When BiScBr6 (space group C2) is calculated with r2SCAN+rVV10, the average QTAIM charge of Bi is 1.53 e, the average QTAIM charge of Sc is 1.92 e and the average QTAIM charge of Br is -0.57 e.
We ran DFT (r2SCAN) on Li2AcPO (space group Cmcm) and found that its average QTAIM charge of Li is 0.85 e, its average QTAIM charge of Ac is 2.00 e, its average QTAIM charge of P is -2.15 e and its average QTAIM charge of O is -1.55 e.
When CsTl2PBr6 (space group R3m) is calculated with r2SCAN+rVV10, the average QTAIM charge of Cs is 0.86 e, the average QTAIM charge of Tl is 0.68 e, the average QTAIM charge of P is 0.87 e and the average QTAIM charge of Br is -0.51 e.
When C20H14Cl6Hg3N4 (space group P-1) is calculated with r2SCAN+rVV10, the average QTAIM charge of Hg is 0.91 e, the average QTAIM charge of C is 0.16 e, the average QTAIM charge of N is -1.06 e, the average QTAIM charge of H is 0.09 e and the average QTAIM charge of Cl is -0.52 e.
When NbCoIr2 (space group Amm2) is calculated with DFT (r2SCAN), the average QTAIM charge of Nb is 1.53 e, the average QTAIM charge of Co is 0.06 e and the average QTAIM charge of Ir is -0.79 e.
We ran DFT (r2SCAN) on Y3CSe (space group C2/c) and found that its average QTAIM charge of Y is 1.34 e, its average QTAIM charge of C is -2.43 e and its average QTAIM charge of Se is -1.59 e.
When Pt5GaSi (space group P4/mmm) is calculated with DFT (r2SCAN), the average QTAIM charge of Pt is -0.53 e, the average QTAIM charge of Ga is 1.02 e and the average QTAIM charge of Si is 1.64 e.
When Cs2SnAs (space group Pbcm) is calculated with r2SCAN+rVV10, the average QTAIM charge of Cs is 0.68 e, the average QTAIM charge of Sn is -0.13 e and the average QTAIM charge of As is -1.23 e.
When La4CSeS2 (space group P2/m) is calculated with r2SCAN+rVV10, the average QTAIM charge of La is 1.62 e, the average QTAIM charge of C is -2.10 e, the average QTAIM charge of Se is -1.42 e and the average QTAIM charge of S is -1.48 e.
When CsNaTl2Cl4 (space group Imma) is calculated with r2SCAN+rVV10, the average QTAIM charge of Cs is 0.83 e, the average QTAIM charge of Na is 0.90 e, the average QTAIM charge of Tl is 0.73 e and the average QTAIM charge of Cl is -0.80 e.
When Au13Al5 (space group C2/m) is calculated with DFT (r2SCAN), the average QTAIM charge of Au is -0.75 e and the average QTAIM charge of Al is 1.94 e.
We ran DFT (r2SCAN) on BeAlSiO4(OH) (space group P21/c) and found that its average QTAIM charge of Be is 1.76 e, its average QTAIM charge of Al is 2.61 e, its average QTAIM charge of H is 0.60 e, its average QTAIM charge of Si is 3.33 e and its average QTAIM charge of O is -1.66 e.
When Y2NiPt3Si4 (space group P-4m2) is calculated with DFT (r2SCAN), the average QTAIM charge of Y is 1.80 e, the average QTAIM charge of Ni is -0.34 e, the average QTAIM charge of Pt is -2.20 e and the average QTAIM charge of Si is 0.84 e.
We ran r2SCAN+rVV10 on MnVSe4 (space group C2/m) and found that its average QTAIM charge of Mn is 1.12 e, its average QTAIM charge of V is 1.41 e and its average QTAIM charge of Se is -0.63 e.
We ran DFT (r2SCAN) on TiMn2AlC2 (space group P63/mmc) and found that its average QTAIM charge of Ti is 1.69 e, its average QTAIM charge of Mn is 0.56 e, its average QTAIM charge of Al is 0.31 e and its average QTAIM charge of C is -1.55 e.
When Ac3MoN5 (space group I4/mcm) is calculated with DFT (r2SCAN), the average QTAIM charge of Ac is 2.04 e, the average QTAIM charge of Mo is 2.07 e and the average QTAIM charge of N is -1.64 e.
We ran DFT (r2SCAN) on TiPd4Cu5 (space group P-1) and found that its average QTAIM charge of Ti is 1.54 e, its average QTAIM charge of Pd is -0.47 e and its average QTAIM charge of Cu is 0.07 e.
When Sr3Rh4Sb4 (space group I-43m) is calculated with DFT (r2SCAN), the average QTAIM charge of Sr is 1.39 e, the average QTAIM charge of Rh is -0.73 e and the average QTAIM charge of Sb is -0.31 e.
We ran DFT (r2SCAN) on Y3Mg7Ru (space group P63/mmc) and found that its average QTAIM charge of Y is 1.36 e, its average QTAIM charge of Mg is -0.26 e and its average QTAIM charge of Ru is -2.27 e.
We ran r2SCAN+rVV10 on Cs3Ce2BiTe6 (space group C2/m) and found that its average QTAIM charge of Cs is 0.76 e, its average QTAIM charge of Ce is 1.72 e, its average QTAIM charge of Bi is 0.92 e and its average QTAIM charge of Te is -1.10 e.
When BaSn2Bi (space group Cmcm) is calculated with r2SCAN+rVV10, the average QTAIM charge of Ba is 1.17 e, the average QTAIM charge of Sn is -0.29 e and the average QTAIM charge of Bi is -0.59 e.
When K3NaPt2O6 (space group C2/m) is calculated with DFT (r2SCAN), the average QTAIM charge of K is 0.82 e, the average QTAIM charge of Na is 0.86 e, the average QTAIM charge of Pt is 1.48 e and the average QTAIM charge of O is -1.05 e.
When SrPdZn2Al (space group Imm2) is calculated with DFT (r2SCAN), the average QTAIM charge of Sr is 1.38 e, the average QTAIM charge of Pd is -1.64 e, the average QTAIM charge of Zn is -0.37 e and the average QTAIM charge of Al is 1.00 e.
When CaC2-III is calculated with DFT (r2SCAN), the average QTAIM charge of Ca is 1.57 e and the average QTAIM charge of C is -0.79 e.